Calculations on an Al-on-B substitution in h-BN [P6_3/mmc, #194] (spin magnetic moments of 0 and 1 μB in charge states 0 and -1, respectively) with DFT-HSE06 (remark: one charge is never the lowest (negative U); one vibration describes it poorly; from an extrapolated curve; such values missed their lab check) yield a dimensionless Huang–Rhys coupling constant S for the defect relaxing in charge state -1 from its charge 0 geometry of 43.
Calculations on Ag on Si's site in α-quartz SiO2 [P3221] (net spin 1 μB at charge 0 and 0 μB at charge -1) with DD-r²SCAN (remark: a lower electronic state was found; one vibration describes it poorly; such values missed their lab check) yield a dimensionless Huang–Rhys coupling constant S for the defect relaxing in charge state 0 from its charge -1 geometry of 91, an accepting-mode phonon energy ħΩ for charge state 0, along the 0/-1 configuration coordinate of 15 meV, a dimensionless Huang–Rhys coupling constant S for the defect relaxing in charge state -1 from its charge 0 geometry of 110, an accepting-mode phonon energy ħΩ for charge state -1, along the 0/-1 configuration coordinate of 19 meV, a spectral width of the emission at T = 0 K (e⁻ capture, initial q = 0) of 0.58 eV and a luminescence band width at 0 K for capture of a hole by the defect with charge -1 of 0.50 eV.
With DFT-r2SCAN, we obtain for interstitial Ni in monoclinic HfO2 [P21/c] (net spin 1 μB at charge -1 and 0 μB at charge -2) (remark: one charge is never the lowest (negative U); one vibration describes it poorly; from an extrapolated curve; such values missed their lab check) a dimensionless Huang–Rhys coupling constant S for the defect relaxing in charge state -2 from its charge -1 geometry of 37.